Relaxed structures from a DFT study of Te on Sb's site at the Sb core of the 30° Shockley partial in AlSb (F-43m)

They can include metastable forms and reference structures, such as a clean host or a free molecule. Learned potentials proposed many of the starting structures, and made any amorphous part.

The defect in the dipole's cell (Al288Sb287Te, charge -1), relaxed in r2SCAN:
576
Lattice="23.3494 -21.4254 1.0394 22.1577 21.4254 -0.9375 0 0 17.4789" pbc="T T T"
Sb 13.612 10.244 -0.397
Al 16.153 11.128 -0.261
Al 31.301 11.169 -0.329
Sb 18.724 6.676 -0.21
Sb 26.316 6.677 -0.179
Al 21.255 7.561 -0.175
Al 28.83 7.569 -0.238
Sb 21.231 10.238 -0.189
Sb 28.798 10.243 -0.241
Al 23.758 11.128 -0.183
Sb 16.181 13.81 -0.232
Al 18.721 14.697 -0.154
Al 26.289 14.701 -0.175
Al 18.787 4 -0.136
Al 26.389 4.004 -0.12
Sb 23.766 13.805 -0.143
Sb 18.786 17.373 -0.061
Sb 26.331 17.378 -0.087
Al 21.324 18.28 -0.033
Al 16.416 0.442 0.068
Sb 13.896 -0.47 0.197
Al 14.102 -3.14 0.3
Al 29.27 -3.118 0.253
Sb 31.913 -7.562 0.423
Sb 34.464 -3.909 0.417
Al 11.635 -6.691 0.505
Al 34.444 -6.613 0.525
Sb 11.6 -4.007 0.542
Sb 9.131 -7.596 0.649
Al 6.698 -3.157 0.797
Al 37.024 -3.064 0.911
Sb 6.903 -0.478 0.99
Al 4.396 0.456 1.046
Sb 44.867 -0.464 1.172
Al 42.378 0.451 1.236
Sb 4.628 3.13 1.327
Sb 37.189 -0.403 1.367
Al 7.191 3.999 1.409
Sb 7.246 6.682 1.5
Al 37.577 4.083 1.616
Sb 37.62 6.744 1.653
Al 9.795 7.544 1.704
Sb 35.07 3.262 1.809
Al 32.586 7.625 1.802
Sb 32.568 10.284 1.826
Al 12.344 11.171 1.762
Sb 12.398 3.037 1.859
Sb 14.898 6.659 1.875
Sb 30.094 6.682 1.938
Sb 17.426 10.237 1.937
Al 14.943 3.972 1.964
Al 30.158 4.006 2.003
Sb 22.529 6.673 2.016
Al 17.437 7.556 1.962
Al 25.05 7.559 2.007
Sb 25.014 10.231 1.998
Al 19.961 11.126 1.994
Al 27.532 11.117 1.955
Sb 19.978 13.805 2.033
Sb 27.52 13.786 1.998
Sb 32.738 -0.452 2.118
Sb 20.083 3.115 2.063
Sb 27.653 3.109 2.069
Al 22.602 4.001 2.078
Al 22.508 14.7 2.051
Sb 22.561 17.377 2.142
Al 25.087 18.288 2.119
Sb 17.764 -0.458 2.219
Sb 25.303 -0.459 2.217
Al 20.258 0.445 2.205
Al 27.812 0.436 2.18
Sb 20.396 -18.295 2.398
Al 22.919 -17.391 2.364
Sb 22.991 -14.714 2.444
Al 22.992 -6.689 2.447
Sb 22.931 -4.015 2.371
Al 17.882 -3.13 2.382
Al 25.452 -3.13 2.378
Al 12.648 0.41 2.431
Al 17.973 -13.804 2.504
Al 25.52 -13.822 2.458
Sb 17.978 -11.134 2.528
Sb 25.547 -11.145 2.485
Al 28.082 -10.266 2.538
Al 20.495 -10.248 2.482
Sb 20.473 -7.575 2.46
Sb 28.074 -7.587 2.503
Al 15.43 -6.712 2.527
Sb 15.385 -4.041 2.463
Sb 30.564 -4.012 2.48
Al 33.09 -3.076 2.532
Al 12.939 -10.294 2.631
Sb 12.93 -7.637 2.627
Al 30.606 -6.69 2.583
Al 35.051 0.723 2.617
Sb 33.167 -11.183 2.692
Sb 35.715 -7.556 2.742
Al 10.378 -3.261 2.835
Al 7.874 -6.757 2.865
Al 38.264 -6.7 2.982
Sb 7.869 -4.1 2.965
Sb 38.321 -4.021 3.072
Al 40.884 -3.143 3.172
Sb 3.09 -0.452 3.201
Al 0.593 0.457 3.277
Al 8.011 0.47 3.267
Sb 41.138 -0.473 3.402
Sb 10.383 -0.663 3.505
Al 38.644 0.4 3.507
Sb 8.462 3.107 3.614
Sb 38.799 3.101 3.751
Sb 11.067 6.619 3.926
Al 36.364 7.626 3.854
Al 11.059 3.916 3.971
Al 33.867 4.186 4.004
Sb 33.828 6.825 3.995
Al 13.605 7.551 4.033
Sb 13.611 10.248 3.973
Al 31.306 11.127 4.04
Al 28.831 7.564 4.129
Sb 28.794 10.233 4.129
Al 16.151 11.136 4.11
Sb 16.173 13.821 4.141
Sb 16.279 3.109 4.175
Sb 31.426 3.11 4.175
Al 18.802 4.008 4.23
Al 26.385 3.997 4.248
Sb 18.732 6.681 4.159
Sb 26.317 6.67 4.189
Al 21.26 7.564 4.194
Sb 21.232 10.238 4.18
Al 23.757 11.127 4.187
Sb 23.759 13.801 4.227
Al 18.714 14.701 4.22
Al 26.279 14.695 4.197
Al 31.52 0.414 4.328
Sb 23.874 3.107 4.274
Sb 18.771 17.378 4.321
Sb 26.308 17.368 4.284
Al 21.309 18.284 4.342
Sb 21.525 -0.452 4.406
Sb 29.021 -0.46 4.41
Al 16.569 0.449 4.409
Al 24.032 0.436 4.391
Sb 24.166 -18.29 4.541
Al 21.659 -3.123 4.544
Sb 14.114 -0.495 4.494
Al 19.142 -17.398 4.6
Al 26.708 -17.391 4.558
Sb 26.784 -14.713 4.642
Al 21.732 -13.822 4.636
Sb 24.261 -7.581 4.642
Al 19.208 -6.689 4.645
Sb 19.151 -4.017 4.573
Sb 26.732 -4.025 4.588
Al 29.257 -3.123 4.63
Sb 19.213 -14.719 4.673
Al 29.33 -13.845 4.724
Sb 29.363 -11.156 4.736
Sb 21.751 -11.145 4.665
Al 16.718 -10.252 4.723
Al 24.276 -10.256 4.666
Sb 16.697 -7.584 4.707
Al 26.79 -6.699 4.673
Al 14.141 -3.177 4.662
Sb 14.206 -11.142 4.811
Sb 31.915 -7.562 4.793
Sb 34.48 -3.908 4.782
Al 31.901 -10.259 4.853
Al 11.69 -6.869 4.86
Al 34.449 -6.614 4.892
Sb 11.709 -4.241 4.878
Sb 9.142 -7.64 5.019
Al 6.655 -3.134 5.168
Al 35.107 0.722 5.233
Al 37.062 -3.098 5.261
Sb 6.722 -0.451 5.391
Al 4.268 0.479 5.434
Sb 44.825 -0.457 5.552
Al 42.325 0.449 5.634
Sb 37.418 -0.471 5.718
Sb 4.612 3.139 5.705
Al 7.19 3.985 5.808
Sb 7.244 6.672 5.884
Al 37.602 4.085 5.952
Sb 37.627 6.746 6.017
Sb 35.112 3.239 6.133
Al 9.792 7.541 6.08
Al 12.342 11.171 6.133
Sb 12.443 3.063 6.206
Sb 14.913 6.678 6.239
Al 32.58 7.63 6.211
Sb 32.569 10.285 6.22
Al 14.97 3.997 6.325
Al 30.148 4.009 6.342
Sb 30.089 6.684 6.309
Al 17.448 7.566 6.329
Sb 17.43 10.244 6.304
Al 27.536 11.121 6.325
Sb 20.089 3.117 6.435
Sb 27.645 3.109 6.44
Sb 22.533 6.676 6.386
Al 25.053 7.561 6.374
Sb 25.017 10.234 6.367
Al 19.964 11.127 6.363
Sb 19.978 13.802 6.4
Sb 27.528 13.791 6.363
Al 22.505 14.697 6.42
Sb 10.445 -0.684 6.484
Sb 32.955 -0.391 6.473
Al 22.607 4.002 6.45
Sb 22.552 17.371 6.51
Al 25.073 18.283 6.488
Sb 17.792 -0.455 6.619
Sb 25.273 -0.463 6.604
Al 12.841 0.433 6.631
Al 20.281 0.448 6.59
Al 27.771 0.435 6.579
Al 22.907 -17.39 6.737
Sb 22.927 -4.016 6.745
Sb 20.381 -18.295 6.772
Sb 22.987 -14.712 6.815
Al 25.517 -13.82 6.829
Sb 20.47 -7.574 6.834
Al 22.989 -6.689 6.819
Sb 15.402 -4.045 6.845
Sb 30.588 -3.99 6.846
Al 17.895 -3.128 6.757
Al 25.446 -3.132 6.753
Al 17.978 -13.801 6.872
Sb 17.979 -11.132 6.901
Sb 25.548 -11.141 6.855
Al 28.085 -10.26 6.909
Al 20.495 -10.247 6.854
Sb 28.083 -7.577 6.873
Al 15.437 -6.716 6.903
Al 33.12 -3.041 6.89
Al 12.949 -10.318 7.029
Sb 12.951 -7.671 7.04
Al 30.617 -6.674 6.951
Al 10.427 -3.31 7.024
Sb 33.166 -11.185 7.064
Sb 35.71 -7.555 7.115
Al 7.882 -6.74 7.219
Sb 7.891 -4.079 7.303
Al 38.257 -6.697 7.363
Sb 38.302 -4.015 7.469
Al 8.169 0.388 7.545
Al 40.862 -3.132 7.554
Sb 3.03 -0.46 7.587
Al 0.562 0.464 7.65
Sb 41.05 -0.453 7.817
Al 38.546 0.48 7.962
Sb 8.513 3.045 7.974
Sb 38.779 3.156 8.137
Al 36.37 7.597 8.232
Al 11.088 3.898 8.334
Al 33.865 4.057 8.35
Sb 11.077 6.607 8.289
Sb 13.613 10.247 8.341
Sb 33.853 6.727 8.357
Al 13.608 7.551 8.399
Al 31.301 11.163 8.409
Sb 16.277 3.115 8.544
Sb 31.389 3.134 8.536
Sb 18.733 6.684 8.529
Al 28.829 7.565 8.502
Sb 28.798 10.238 8.499
Al 16.154 11.131 8.479
Sb 16.179 13.812 8.508
Al 31.601 0.471 8.617
Sb 23.877 3.11 8.648
Al 18.8 4.009 8.6
Al 26.389 4.003 8.621
Sb 26.315 6.676 8.562
Al 21.261 7.566 8.565
Sb 21.234 10.241 8.551
Al 23.759 11.129 8.556
Sb 23.763 13.805 8.595
Al 18.718 14.697 8.587
Al 26.283 14.702 8.561
Sb 26.324 17.376 8.642
Sb 29.092 -0.451 8.747
Sb 18.779 17.373 8.68
Al 21.314 18.281 8.711
Sb 21.52 -0.453 8.799
Al 16.505 0.449 8.771
Al 24.021 0.438 8.78
Sb 24.159 -18.286 8.91
Al 26.7 -17.383 8.932
Al 21.657 -3.124 8.922
Sb 14.029 -0.469 8.861
Al 19.141 -17.39 8.978
Sb 19.21 -14.711 9.047
Sb 26.78 -14.707 9.014
Al 21.73 -13.819 9.009
Sb 21.752 -11.141 9.037
Al 24.278 -10.253 9.037
Sb 24.263 -7.576 9.012
Al 19.205 -6.69 9.021
Al 26.794 -6.694 9.041
Sb 19.148 -4.018 8.954
Sb 26.74 -4.017 8.957
Al 14.12 -3.145 9.009
Al 29.268 -3.118 8.994
Al 29.328 -13.841 9.097
Sb 29.361 -11.154 9.107
Al 16.715 -10.258 9.099
Sb 16.694 -7.588 9.088
Sb 14.208 -11.168 9.204
Al 31.9 -10.258 9.223
Sb 31.912 -7.562 9.164
Al 11.673 -6.773 9.21
Sb 11.661 -4.126 9.217
Sb 34.464 -3.908 9.157
Al 34.444 -6.613 9.265
Sb 9.142 -7.606 9.382
Al 6.679 -3.127 9.522
Al 37.025 -3.063 9.652
Sb 6.775 -0.446 9.691
Al 4.302 0.468 9.761
Sb 44.845 -0.464 9.928
Al 42.363 0.451 9.984
Sb 37.196 -0.403 10.11
Sb 4.621 3.131 10.062
Al 7.208 3.958 10.151
Sb 7.251 6.654 10.24
Al 37.578 4.083 10.364
Sb 37.62 6.745 10.409
Al 9.797 7.533 10.439
Al 32.587 7.629 10.543
Al 12.343 11.169 10.501
Sb 10.29 -0.61 10.581
Sb 12.442 3.051 10.577
Sb 35.071 3.262 10.551
Sb 14.912 6.677 10.608
Sb 32.569 10.289 10.568
Al 14.959 3.994 10.694
Al 30.158 4.008 10.745
Sb 30.095 6.685 10.679
Al 17.446 7.567 10.699
Al 25.051 7.563 10.747
Sb 17.431 10.246 10.676
Sb 25.018 10.236 10.737
Al 19.965 11.132 10.733
Al 27.536 11.127 10.691
Sb 27.531 13.797 10.728
Sb 20.081 3.117 10.806
Sb 27.653 3.11 10.811
Al 22.601 4.002 10.82
Sb 22.531 6.676 10.757
Sb 19.98 13.809 10.772
Al 22.51 14.702 10.789
Al 25.089 18.288 10.85
Sb 32.741 -0.452 10.858
Al 27.81 0.437 10.926
Sb 22.563 17.378 10.881
Sb 25.3 -0.457 10.969
Sb 17.744 -0.449 10.986
Al 12.664 0.39 10.992
Al 20.243 0.447 10.963
Sb 20.39 -18.295 11.14
Al 22.911 -17.387 11.107
Sb 22.93 -4.013 11.119
Al 17.873 -3.121 11.126
Al 25.451 -3.129 11.123
Sb 22.988 -14.712 11.185
Al 17.973 -13.802 11.249
Al 25.517 -13.819 11.2
Sb 25.546 -11.143 11.225
Al 20.494 -10.246 11.227
Sb 20.471 -7.572 11.209
Sb 28.074 -7.585 11.243
Al 22.991 -6.687 11.192
Sb 15.373 -4.024 11.205
Sb 30.565 -4.012 11.22
Sb 17.977 -11.131 11.278
Al 28.081 -10.264 11.278
Al 15.422 -6.695 11.271
Al 30.606 -6.69 11.323
Al 33.09 -3.076 11.272
Sb 33.168 -11.19 11.43
Al 12.936 -10.276 11.392
Sb 12.923 -7.616 11.396
Al 10.381 -3.121 11.36
Al 35.055 0.722 11.358
Sb 35.715 -7.557 11.482
Al 7.883 -6.725 11.586
Al 38.264 -6.701 11.723
Sb 7.903 -4.068 11.663
Sb 38.321 -4.021 11.814
Al 40.884 -3.144 11.917
Sb 3.074 -0.454 11.949
Al 8.214 0.392 11.87
Al 0.584 0.457 12.03
Sb 41.141 -0.476 12.157
Al 38.646 0.396 12.256
Sb 8.499 3.054 12.344
Sb 38.801 3.097 12.494
Al 36.361 7.643 12.604
Al 11.068 3.904 12.679
Al 33.869 4.189 12.745
Sb 11.076 6.611 12.659
Sb 33.828 6.83 12.736
Sb 13.613 10.248 12.712
Al 13.608 7.552 12.767
Al 16.153 11.137 12.85
Al 31.309 11.15 12.775
Sb 16.265 3.113 12.913
Sb 31.428 3.113 12.916
Sb 18.729 6.68 12.898
Sb 26.319 6.675 12.93
Al 21.257 7.564 12.935
Al 28.832 7.574 12.869
Sb 21.234 10.239 12.919
Sb 28.798 10.245 12.866
Al 23.759 11.13 12.925
Sb 16.176 13.822 12.882
Al 26.288 14.702 12.927
Sb 23.872 3.109 13.016
Al 18.792 4.005 12.971
Al 26.384 4 12.989
Sb 23.767 13.805 12.963
Al 18.718 14.702 12.962
Sb 26.329 17.377 13.011
Sb 29.026 -0.459 13.15
Al 16.455 0.445 13.146
Al 24.018 0.437 13.14
Al 31.523 0.416 13.068
Sb 18.779 17.379 13.063
Al 21.32 18.284 13.084
Sb 13.963 -0.471 13.21
Sb 21.505 -0.449 13.164
Sb 24.166 -18.29 13.278
Al 19.143 -17.4 13.343
Al 26.709 -17.389 13.29
Sb 19.135 -4.008 13.322
Sb 26.734 -4.024 13.328
Al 21.648 -3.12 13.29
Sb 19.215 -14.72 13.415
Sb 26.785 -14.712 13.381
Al 21.733 -13.823 13.379
Sb 21.754 -11.146 13.406
Al 24.278 -10.257 13.408
Sb 24.263 -7.581 13.383
Al 19.199 -6.681 13.391
Al 26.791 -6.698 13.413
Al 14.104 -3.139 13.389
Al 29.258 -3.122 13.37
Al 29.333 -13.848 13.453
Sb 29.364 -11.158 13.472
Al 16.713 -10.238 13.468
Sb 16.684 -7.568 13.456
Sb 31.917 -7.564 13.532
Sb 11.617 -4.059 13.548
Sb 34.48 -3.909 13.522
Sb 14.198 -11.119 13.572
Al 31.903 -10.262 13.59
Al 11.65 -6.722 13.58
Al 34.45 -6.616 13.632
Sb 9.14 -7.612 13.746
Al 6.684 -3.132 13.872
Al 37.062 -3.1 14.002
Sb 6.834 -0.448 14.038
Al 35.108 0.722 13.974
Al 4.353 0.468 14.129
Sb 44.844 -0.459 14.314
Al 42.339 0.446 14.387
Sb 4.627 3.135 14.43
Sb 37.416 -0.474 14.462
Al 7.202 3.986 14.503
Sb 7.249 6.673 14.611
Al 37.603 4.084 14.692
Sb 37.629 6.745 14.754
Al 9.797 7.537 14.808
Sb 12.414 3.055 14.949
Sb 35.113 3.239 14.873
Al 32.582 7.644 14.949
Al 12.344 11.169 14.872
Sb 14.903 6.668 14.979
Sb 30.091 6.693 15.048
Sb 17.429 10.24 15.043
Sb 32.566 10.303 14.956
Al 14.95 3.984 15.065
Al 30.15 4.016 15.081
Sb 22.529 6.673 15.126
Al 17.44 7.56 15.068
Al 25.051 7.562 15.114
Sb 25.019 10.236 15.106
Al 19.964 11.126 15.102
Al 27.538 11.127 15.063
Sb 19.985 13.803 15.14
Sb 27.53 13.8 15.1
Sb 32.957 -0.391 15.213
Sb 20.076 3.115 15.176
Sb 27.647 3.112 15.178
Al 22.598 3.999 15.191
Al 22.515 14.7 15.158
Sb 22.575 17.376 15.249
Al 25.103 18.287 15.222
Te 10.335 -0.63 15.331
Sb 25.277 -0.462 15.341
Al 20.217 0.444 15.333
Al 27.774 0.438 15.317
Sb 17.701 -0.445 15.366
Al 12.752 0.426 15.408
Sb 20.388 -18.298 15.513
Al 22.914 -17.393 15.476
Sb 22.927 -4.017 15.483
Al 17.861 -3.116 15.499
Al 25.446 -3.132 15.491
Sb 22.991 -14.716 15.556
Al 17.979 -13.799 15.61
Al 25.521 -13.823 15.568
Sb 17.98 -11.13 15.638
Sb 25.551 -11.144 15.595
Al 28.087 -10.26 15.644
Al 20.496 -10.246 15.593
Sb 20.471 -7.574 15.571
Sb 28.085 -7.578 15.61
Al 15.412 -6.688 15.646
Al 22.99 -6.689 15.558
Sb 15.357 -4.016 15.583
Sb 30.59 -3.991 15.584
Al 33.121 -3.041 15.63
Al 30.619 -6.675 15.689
Sb 33.169 -11.188 15.801
Al 12.925 -10.24 15.767
Sb 12.897 -7.568 15.776
Al 10.394 -3.239 15.787
Sb 35.712 -7.557 15.855
Al 7.885 -6.734 15.952
Sb 7.884 -4.067 16.034
Al 38.259 -6.697 16.103
Sb 38.305 -4.016 16.209
Al 40.865 -3.133 16.294
Sb 3.132 -0.456 16.321
Al 8.09 0.451 16.27
Al 0.634 0.455 16.392
Sb 41.05 -0.455 16.559
Al 38.547 0.478 16.703
Sb 8.491 3.084 16.708
Sb 38.783 3.153 16.874
Sb 11.071 6.611 17.033
Al 36.366 7.607 16.957
Al 11.072 3.905 17.073
Al 33.864 4.06 17.087
Sb 33.852 6.731 17.092
Al 13.606 7.546 17.141
Sb 16.255 3.108 17.288
Sb 31.389 3.136 17.273
Al 31.602 0.473 17.355
Sb 23.877 3.109 17.385
Sb 21.514 -0.455 17.516
Sb 29.095 -0.451 17.483
Al 24.016 0.437 17.508
Sb 24.176 -18.291 17.647
Al 19.145 -17.392 17.716
Al 26.715 -17.392 17.661
Al 21.733 -13.821 17.747
Sb 24.266 -7.578 17.749
Sb 19.14 -4.018 17.68
Sb 26.742 -4.019 17.693
Al 21.651 -3.125 17.654
Sb 19.213 -14.713 17.784
Sb 26.787 -14.714 17.752
Al 29.33 -13.837 17.823
Sb 29.362 -11.151 17.842
Sb 21.756 -11.144 17.774
Al 16.713 -10.255 17.831
Al 24.28 -10.254 17.775
Sb 16.689 -7.585 17.813
Al 19.202 -6.69 17.753
Al 26.796 -6.696 17.779
Sb 14.202 -11.154 17.913
Al 31.901 -10.258 17.959
